- cubic HfMoTc2 (space group Fm-3m, cubic): DFT-r2SCAN bulk modulus 247 GPa
- rhombohedral CaF6Mn (space group R-3, rhombohedral): DFT-r2SCAN formation energy -3.29 eV per atom
- pyrite-type MgSe2: DFT-r2SCAN lattice thermal conductivity in its best direction at 300 K by the Boltzmann equation in r2SCAN 6.42 W/(m K)
- cubic Al12Mo (space group Im-3, cubic): DFT-r2SCAN volume 16.4 Å³ per atom